Computed values

With r2SCAN with independent particles and HSE06's gap, at 589 nm, we obtain for TeO3 (R-3c) a birefringence Δn at 589 nm for a photon energy below the direct gap of 0.062 and a n at 589 nm (for ħω < direct Eg) of 2.26.